Simulation summary

crystal & case & method & gain in potential energy (at 20.59 fs) [eV] & gain in potential energy (at 44.79 fs) [eV] & gain in potential energy (at 73.39 fs) [eV] & gain in potential energy (at 112.99 fs) [eV] & gain in potential energy (at 194.39 fs) [eV] \\
\hline
Si(100)-(2×1), with one H on each dimer atom, then modified (added HCl: 5.1 per nm²) & recoil ejection of SiCl3 from the surface, kick along the outward normal to the group SiCl3 as a whole, which has 1 Si-Si bond to the surface and whose Si lies 1.07 Å below the highest atom, 1.18 nm² cell at 0 K, one trajectory after a recoil of 4.402 eV & r2SCAN molecular dynamics & 0.51 & 1.30 & 2.32 & 3.39 & 3.29 \\